Calculated properties

compound & space group & measured & method & Debye temperature [K] \\
\hline
scheelite-type strontium molybdate(VI) & I4$_1$/a, No. 88 & Debye temperature = 252 K (scheelite, from elastic constants) & PBE0 & 367 \\